Computed values

Σ11 (332)[1-10] symmetric tilt grain boundary in rock-salt MgO
functional: r2SCAN
shortest Mg-Mg distance: 2.65 Å
shortest Mg-O distance: 1.89 Å
shortest O-O distance: 2.67 Å